DFT results

amorphous InGaZnO₄ quenched at 270 K/ps, 24 Zn atoms, quenched, defect-free, sample ID 3 by r2SCAN (remark: not checked against measurements; a learned potential made the glass) → standard deviation of the initial-state Zn 1s core-level shift across atoms 0.37 eV, minimum minus mean Zn 1s binding energy in the initial-state approximation -0.76 eV, highest Zn 1s binding energy shift from the atoms' average in the initial-state approximation 0.82 eV
OH-terminated α-cristobalite SiO₂(101) with 4.9 single Si-OH groups per nm², band of the bend of OH bonded to Si (mixed with the Si-O stretch of OH bonded to Si; motion of the slab's own bonds; 4 modes per cell) at the reacting site before the step O-H* + SiMe2(NMe2)2 → O-SiMe2(NMe2)* + HNMe2, slab model with a cell area of 1.6 nm² by PBEsol (remark: such values missed their lab check in r2SCAN+rVV10) → intensity-weighted band center in the harmonic approximation 969 1/cm